Calculated properties

formula & space group & functional & calculated band gap E_g [eV] \\
\hline
Sr3Pd2Au3 & Cmcm & r2SCAN & 0.00 \\
Cl & Cmce & HSE06 & 4.30 \\